First-principles data

Within SevenNet-l3i5 (machine-learned potential), Ce₂NOCl [P3m1] is found to have a frequency of the lowest Γ-point optical mode (negative values denote imaginary frequencies) of 95.89 cm⁻¹. Ba2Cu3 [R-3m] was studied in MACE-MPA-0 (machine-learned potential), where its frequency of the lowest Γ-point optical mode (negative values denote imaginary frequencies) equals 56.43 cm⁻¹. C₂H₄P₄ [Cc] was studied in r2SCAN+D3(BJ), where its frequency of the lowest Γ-point optical mode (negative values denote imaginary frequencies) equals 13.28 cm⁻¹. Within PET-OMat-S (machine-learned potential), CdTiN2 [Pna21] is found to have a frequency of the lowest Γ-point optical mode (negative values denote imaginary frequencies) of 77.95 cm⁻¹. Within SevenNet-l3i5 (machine-learned potential), Co₂Pd₂GeSi [P4mm] is found to have a frequency of the lowest Γ-point optical mode (negative values denote imaginary frequencies) of -62.49 cm⁻¹. TiPtCoCu [Pmmm] was studied in MACE-MPA-0 (machine-learned potential), where its frequency of the lowest Γ-point optical mode (negative values denote imaginary frequencies) equals 138.1 cm⁻¹. Ta4Cu [I4/m] was studied in DFT-PBEsol, where its frequency of the lowest Γ-point optical mode (negative values denote imaginary frequencies) equals 95.17 cm⁻¹. Au₃AgIn₃Sb₂ [I4̄m2] was studied in DFT-PBEsol, where its frequency of the lowest Γ-point optical mode (negative values denote imaginary frequencies) equals 19.28 cm⁻¹. Ga2BN3 [Imm2] (at 10 GPa) was studied in GAM (remark: doubtful: the pseudopotential, basis or grid may have caused an error), where its frequency of the lowest Γ-point optical mode (negative values denote imaginary frequencies) equals 192.4 cm⁻¹. Within MACE-MPA-0 (machine-learned potential), Ta₂Ni₁₂Si₇ [P3̄] is found to have a frequency of the lowest Γ-point optical mode (negative values denote imaginary frequencies) of -99.24 cm⁻¹. C₃H₅NTe₂ [P1̄] (using the C₃H₅NSe₂ cell parameters) was studied in r2SCAN+D3(BJ), where its frequency of the lowest Γ-point optical mode (negative values denote imaginary frequencies) equals 43.65 cm⁻¹. LaCoGeN [P4/nmm] was studied in MACE-MPA-0 (machine-learned potential), where its frequency of the lowest Γ-point optical mode (negative values denote imaginary frequencies) equals 80.13 cm⁻¹.